According to r²SCAN, Mg3Sn2O7 (space group Cmc21) has a magnetic moment of 0.00 μB/atom.
At the r²SCAN level, In28Ga3AlO48 (space group P-1) shows a magnetic moment of 0.00 μB/atom.
According to r²SCAN+rVV10, Sn2WO5 (space group P21/c) has a magnetic moment of 0.00 μB/atom.
According to r²SCAN+rVV10, rhombohedral Al2Te6Zn3 (space group R3) has a magnetic moment of 0.00 μB/atom.
According to r²SCAN, stillwellite-type calcium borophosphate has a magnetic moment of 0.00 μB/atom.
At the r²SCAN level, Rb3SmF6 (space group P21/c) (remark: 4f moments left out) shows a magnetic moment of 0.00 μB/atom.
At the HSE level, monoclinic Cu3GaIn2Se6 (space group C2) shows a magnetic moment of 0.00 μB/atom.
At the HSE level, Li2CaSiO4 (space group I-42m) shows a magnetic moment of 0.00 μB/atom.
According to r²SCAN, tetragonal NiPZr4 (space group I422) has a magnetic moment of 0.00 μB/atom.
According to r²SCAN, Ti8SnSi7 (space group P-1) has a magnetic moment of 0.00 μB/atom.
According to r²SCAN+rVV10, tetragonal F4Tl2Zn (space group I4/mmm) has a magnetic moment of 0.00 μB/atom.
At the r²SCAN level, cubic Al5Mn24 (space group I-43m) shows a magnetic moment of 0.00 μB/atom.